crystal  symmetry  system  theory  remark  total magnetic moment per atom [μB per atom]
MnCoPdNi  Pmmm  -  r²SCAN+rVV10  -  1.6
Co₃Ge₂  P6̄m2  -  r²SCAN+rVV10  -  0.6
VSnS₄  P2/m  -  PBE+D3(BJ)  -  0.1
GdScO₃ (gadolinium scandate)  P3m1  superlattice with 1/1 periodicity  DFT (r2SCAN)  -  1.4
Fe₂Co₂N  P4/mmm  -  DFT (PBEsol)  -  1.6
VCo₃  I4/mmm  -  DFT (PBEsol)  -  0.5
Cu4CoNiSn2  C2/m  2 + 2 superlattice  DFT (LDA)  doubtful  0.0
VTeSe  -  sheet, two layers, parallel, Se over Te  PBE+D3(BJ)  -  0.3